DFT results

Within r²SCAN+rVV10, cubic zinc selenide (110) on top of half-Heusler lithium zinc phosphide (110) is found to have a work of separation of 1.30 J m⁻², a closest atomic contact across the interface of 2.37 Å and an interface dipole barrier of 0.800 eV.